The reaction [C6H13S]* + MoO2Cl2 → Cl* + [C6H13S]MoO2Cl at a full inhibitor layer of hexanethiol (bound by HexSH → C6H13S* + ½ H2; 5.6 per nm²), less one molecule per cell, on bare TiN(100) (1.78 nm² cell) was studied in optB88-vdW//r2SCAN+rVV10 (remark: not checked against measurements; its electronic state is in doubt), where its reaction energy (from the separated reactants to the adsorbed products) equals -0.90 eV.
Within r2SCAN ΔSCF, an O atom (of a hydroxyl; neighbours Zn at 2.06 Å (which has 4 O), In at 2.24 Å (6 O), In at 2.30 Å (6 O); H at 0.972 Å; 0.97 Å from the defect) at interstitial H (charge -1; as a hydroxyl; nearest metals Zn at 2.5 Å, In at 2.6 Å, In at 2.7 Å, In at 3.4 Å and In at 3.6 Å) in non-crystalline In–Ga–Zn oxide with [In]:[Ga]:[Zn] = 10:1:1 (remark: a learned potential made the glass; it may ionize in a larger cell; metals trap two of the electrons, and in HSE06 such forms are almost never as stable as charge +1; includes a lasting rearrangement of the glass; without the cell's charged background, about 0.2 eV higher per unit of positive charge) is found to have a core-level O 1s binding-energy shift (relative to its element's mean in the defect-free film) of 2.17 eV.
N at the O position in argutite (germanium(IV) oxide) (charge +2, spin 1/2, about C1 symmetry, nucleus: Ge with 5 O at 1.83 to 1.91 Å and 1 N at 2.04 Å, 2.04 Å from the atom with the most spin) was studied in hybrid DFT (HSE06) (remark: this charge is never the stable one), where its quadrupole coupling eQVzz/h of ⁷³Ge equals 14.7 MHz, its field-gradient asymmetry η equals 0.67, its net spin on the atom (in its Voronoi cell) equals -0.004 electrons, its net s spin on the atom (in its PAW sphere) equals -0.003 electrons and its net p spin on the atom (in its PAW sphere) equals -0.005 electrons.
Within PBEsol ΔSCF on r2SCAN+rVV10 geometries, a Si atom (in C3H9Si; bonded to 3 C, and to 3 Mo of the surface) of the adsorbed product of the step SiHMe3 → SiMe3* + H* on bare Mo(110) (coverage 0.89 per nm²) (remark: not checked against measurements; the product may have lower forms) is found to have a core-level Si 2p3/2 binding-energy shift (relative to Si bonded to H and 3 C in gaseous SiHMe3, after adding the adsorbate-free surface's work function) of -1.38 eV.
Within DFT-LDA, CdSnO3 perovskite (SG Pnma, σij = 0, pseudocubic a ≤ b ≤ c) (remark: the same calculation in r2SCAN+rVV10 missed its lab check) is found to have a soft-mode frequency along a of 86 cm-1, a soft-mode frequency along b of 86 cm-1, a soft-mode frequency along c of 38 cm-1, a soft-mode share of the ionic permittivity along a of 0.11, a soft-mode share of the ionic permittivity along b of 0.11 and a soft-mode share of the ionic permittivity along c of 0.92.
the gas-phase reaction SiH2Br2 + NH3 → SiH2Br(NH2) + HBr was studied in r2SCAN-D4//PBE0-D3(BJ), where its reaction enthalpy at 298 K equals 24.5 kJ/mol.
CH2CNH* → CH2CN* + H* on Ni/Si-terminated NiSi(111) was studied in RPBE//rev-vdW-DF2 (remark: not checked against measurements), where its reaction energy (each species adsorbed separately) equals -0.09 eV.
(Gd, Nb)-codoped t-ZrO2 (P42/nmc) with dopants on 12.5% and 12.5% of cation sites, respectively (fully relaxed Zr24Gd4Nb4O64 supercell, one special quasi-random structure) was studied in r2SCAN+rVV10, where its mean Bader charge of Gd equals 2.23 e, its mean Bader charge of Zr equals 2.70 e, its mean Bader charge of Nb equals 2.83 e and its mean Bader charge of O equals -1.33 e.
P on Hf's site in monoclinic HfO2 (P21/c) (net spin 0 μB at charge +1 and 1 μB at charge 0, in a metastable form at charge +1) was studied in DFT (r2SCAN) (remark: one charge is never the lowest (negative U); such values missed their lab check), where its relaxation energy (charge +1, from the geometry of charge 0) equals 2.21 eV.
Within hybrid DFT (HSE06), H at an interstitial site in amorphous In-Ga-Zn oxide (In:Ga:Zn = 3:2:1 at. ratio) (174-atom supercell, sample 6) (remark: a learned potential made the glass; the activation energy is too high, to judge by measurements) is found to have a long-range migration barrier from the deepest site (charge +1) of 1.41 eV.
Within ωB97M-V//PBE0-D3(BJ), the gas-phase reaction AlMe3 + H2S → AlMe2(SH) + CH4 (remark: not checked against measurements; the barrier from the reactants' complex may be much higher) is found to have an activation enthalpy at 298 K (one step, from separated reactants) of 22.0 kJ/mol, a Gibbs energy of activation at 298 K and 1 bar (one step, from separated reactants) of 67 kJ/mol, a Gibbs energy of activation at 500 K and 1 bar (one step, from separated reactants) of 97 kJ/mol and a Gibbs energy of activation at 700 K and 1 bar (one step, from separated reactants) of 126 kJ/mol.
Within r2SCAN+rVV10 with HSE06 band edges, Cl on Te's site in trigonal Te (P3121) (remark: an unsure finite-size correction; spin-orbit coupling matters here, and is left out; a charge may not be stable; this method missed its lab check) is found to have a transition level above valence band (+1/0) of 0.40 eV, a transition level below conduction band (+1/0) of 0.21 eV, a transition level above valence band (0/-1) of 0.46 eV and a transition level below conduction band (0/-1) of 0.15 eV.
N(CH3)3 on the (0001) surface of cobalt was studied in optB88-vdW//rev-vdW-DF2 (remark: the same calculation in rev-vdW-DF2 missed its lab check), where its adsorption energy (negative if bound) equals -1.09 eV and its formation energy (against CH4(g), NH3(g) and H2(g)) equals 1.52 eV.
Within transition-state theory on rev-vdW-DF2//r2SCAN+rVV10, the reaction PhSH → SPh* + H* (by S-H scission, opening one of the surface's Si-O bonds; PhSH = benzenethiol) on a-SiO2 (4.1 OH/nm²) (1.45 nm² surface unit cell, gas-phase pressure of 10 Pa) (remark: this method missed its lab check on sticking probabilities; one patch of a glass that a learned potential made; the slab has a lower form; with estimated vibrations) is found to have a log10 of the rate constant of the reaction from the adsorbed state in s⁻¹ (250 °C) of -2.6.
the Kr–Zr pair (neutral atoms, isolated) (different orbitals for different spins, lowest state found) was studied in scalar-relativistic r2SCAN, where its expectation value of S² (1.3 Å apart) equals 1.01, its expectation value of S² (1.4 Å apart) equals 1.01, its expectation value of S² (1.5 Å apart) equals 1.01, its expectation value of S² (1.6 Å apart) equals 1.01, its expectation value of S² (1.8 Å apart) equals 2.41 and its expectation value of S² (2 Å apart) equals 2.45.
Within ωB97M-V/SMD//B3LYP-D4, the aqueous cleavage of the Si-N bond of Si(NH2)2F-NHSiH3 (a cluster model of silicon nitride) by water (helped by acetic acid) (associative attack at 1 molar etchant, with 3 more water molecules included explicitly) (remark: this method missed its lab check) is found to have an electronic energy of the third intermediate relative to the separated reactants (adduct) of -103.0 kJ/mol, an electronic energy of the fourth transition state relative to the separated reactants (Si-N breaks) of -70.8 kJ/mol and an electronic energy of the product complex relative to the separated reactants of -152.9 kJ/mol.
gaseous LaCl2Br (name: bromodichlorolanthanum) was studied in ωB97M-V without VV10//ωB97X-D3(BJ), where its dipole moment equals 1.54 D.
The reaction B-O + NH3 → B-NH2 + H-O of one molecule with one B-O bond in borosilicate glass (BSG) with 4 B atoms per 15 Si atoms (Si30B8O72 cell) (for one 1.36 Å bond taken as typical, with O (linking 1 B and 1 Si at 125°) displaced from the attacked B (3-fold coordinated by O)) was studied in r2SCAN+rVV10 (remark: barely checked against measurements; the glass is a bond-switching model; probably about 0.2 eV too low, to judge by coupled cluster on molecules), where its transition-state energy (relative to the free gas and the empty glass) equals 0.79 eV and its activation barrier (from the molecule's lowest state beside the bond) equals 1.69 eV.
oxygen vacancy (V_O) close to the interface between amorphous Al2O3 and amorphous InGaZnO4 (4.3 Å from interface 1 in a-Al2O3, coordinated by 4 Al) was studied in HISS (remark: one site in one model; shallow levels aren't counted; includes a wider rearrangement of the stack; a lower structure may be missing), where its stable charge across the gap of amorphous InGaZnO4 equals 2 e.
Within scalar-relativistic LDA, an isolated pair of neutral Li and Tl atoms (lowest electronic state found, relative to the separate atoms) (remark: not checked against measurements; lacks spin-orbit coupling, which matters here) is found to have an interaction energy (2.2 Å apart) of -0.465 eV and an interaction energy (2.4 Å apart) of -0.783 eV.
Within DFT-LDA, SrTiO3 perovskite ((110) film clamped to the lattice of BaSnO3, space group Cc, pseudocubic axes a ≤ b) (remark: not checked against measurements) is found to have a lattice constant a of 3.914 Å, a lattice constant b of 3.914 Å, a lattice constant c of 4.085 Å, a volume per formula unit of 62.34 Å³, a mean bond angle at the anions that join octahedra of 165.5 degrees and a largest deviation of a cell angle from 90° of 5.1 degrees.
an adlayer of SiH on Si-terminated ZrSi2(021) (axes c < a < b) (0.92 nm² cell) was studied in RPBE//rev-vdW-DF2 (remark: not checked against measurements; lies above a mixture of thinner and denser layers in rev-vdW-DF2), where its mean formation energy per adsorbate (4.4 per nm², against SiH4(g) and H2(g)) equals -0.20 eV.
Within DFT (r2SCAN), polar o-Hf0.5Zr0.5O2 co-doped on the cation sublattice with Mg (3.12%) and W (3.12%) (0 GPa, Hf15Zr15MgWO64 quasirandom supercell, single configuration, single domain, 1-axis on the long axis, 3-axis on the polarization vector as defined from cubic fluorite) (remark: not checked against measurements) is found to have an elastic constant C44 of 87 GPa, an elastic constant C55 of 80 GPa and an elastic constant C66 of 120 GPa.
Within HSE06 (relaxed in HSE06), oxygen vacancy (V_O) in amorphous indium gallium zinc oxide with In:Ga:Zn = 3:1:1 (168-atom cell, configuration 2, Fermi energy at the conduction band edge, ½O2 reference) (remark: a learned potential made the glass; not checked against measurements) is found to have a lowest formation energy plus long-range migration barrier (charge +2) of 2.69 eV.